r2SCAN run on Ti diffusion in bulk fcc Ir (remark: this method missed its lab check) finished: vacancy-mediated migration barrier of substitutional Ti on Ir sites, as an Ti–vacancy pair = 2.86 eV